First-principles data

r²SCANh gives GaTiTaO$_{6}$ (P4$_{2}$nm) a volume of 10.6 Å³/atom.
r²SCAN+rVV10 gives Sc(AsF$_{6}$)F$_{2}$ (R-3m) a volume of 11.8 Å³/atom.